Calculated properties

crystal & symmetry & case & lab value & theory & remark & surface energy γ [J/m^2] \\
\hline
In$_{2}$GaSb$_{2}$As & Cm, No. 8 & (0 1 0) facet, 9.0 Å thick film & - & r2SCAN+D4 & doubtful: it includes the strain energy of another functional's geometry & 0.57 \\
TiWN & P3m1, No. 156 & (11$\bar{2}$0) facet, 4.5 Å thick film & - & SevenNet-0 (machine-learned potential) & - & 2.41 \\
beta-germanium(IV) nitride & - & (0001) facet, 6.2 Å thick film & - & SevenNet-0 (machine-learned potential) & - & 1.81 \\
ordered Hg$_{0.5}$Zn$_{0.5}$Se & P3m1, No. 156 & (11$\bar{2}$0) facet, 6.2 Å thick film & - & revPBE & doubtful: it includes the strain energy of another functional's geometry & 0.11 \\
Pd (palladium) & Fm$\bar{3}$m, No. 225 & (1 1 1) facet, 6.7 Å thick film & Pd (fcc, Fm-3m): mean surface energy 2.1 J/m² & GGA-PBEsol & - & 1.74 \\
Fe$_{2}$AlB$_{2}$ & Cmmm, No. 65 & (1 0 0) facet, 5.8 Å thick film & - & LDA & doubtful: it includes the strain energy of another functional's geometry & 3.46 \\
ThCr2Si2-type SrCo$_{2}$P$_{2}$ & - & (1 0 1) facet, 10.6 Å thick film & - & LDA & doubtful: it includes the strain energy of another functional's geometry & 1.41 \\
In$_{2}$AlSb$_{3}$ & P3m1, No. 156 & (11$\bar{2}$0) facet, 9.1 Å thick film & - & LDA & doubtful: it includes the strain energy of another functional's geometry & 0.57 \\
WGeSi & P4/nmm, No. 129 & (1 0 0) facet, 9.8 Å thick film & - & PET-MAD-S 1.6 (machine-learned potential) & - & 2.41 \\
NbZrCN & P4/mmm, No. 123 & (1 1 0) facet, 4.5 Å thick film & - & r²SCAN & doubtful: it includes the strain energy of another functional's geometry & 1.51 \\
HgIn2 & I4/mmm & (100) surface, 8.6 Å film & - & GGA-PBEsol & - & 0.48 \\
β-silicon nitride & - & (0001) facet, 7.3 Å thick film & Si3N4 (phase not stated): mean surface energy 1.8 J/m² (clean powder surface) & PBEsol+D3(BJ) & doubtful: it includes the strain energy of another functional's geometry & 3.24 \\
galena (lead(II) sulfide) & Fm$\bar{3}$m, No. 225 & (0 0 1) facet, 14.9 Å thick film & - & LDA & doubtful: it includes the strain energy of another functional's geometry & 0.34 \\
zinc-blende aluminum antimonide & - & (1 1 0) facet, 6.6 Å thick film & - & GGA-PBE & doubtful: it includes the strain energy of another functional's geometry & 0.61 \\
chalcopyrite copper gallium disulfide & - & (1 1 0) facet, 5.7 Å thick film & - & GGA-PBE & - & 0.40 \\
β-tin-type indium(III) antimonide & I$\bar{4}$m2, No. 119 & (1 0 0) facet, 17.9 Å thick film & - & PET-OMat-S (machine-learned potential) & - & 0.25 \\